nickel arsenic sulfide [Pmn21, no. 31] by LDA => density of states within about 0.2 eV of the Fermi level 0.573 states/eV per atom
Zr2AuZn [Cmmm, no. 65] by r2SCAN+rVV10 => density of states within about 0.2 eV of the Fermi level 0.794 states/eV per atom, mean Fermi velocity 4.994 10⁵ m/s